Computed values

crystal  system  theory  remark  substitution energy (As taken from gaseous AsH3 minus 3/2 H2, Si returned to solid Si) [eV]  segregation energy (from the like site 4.4 Å deep, negative if this site is favored) [eV]
one arsenic atom replacing silicon in the outermost plane of the silicon-terminated (111) face of TiSi2 in the C54 structure  axis convention a < b < c  r²SCAN+rVV10 on rescaled rev-vdW-DF2 geometries  the same calculation in rev-vdW-DF2 missed its lab check on pure metals; the clean surface is partly reconstructed  -1.32  -0.76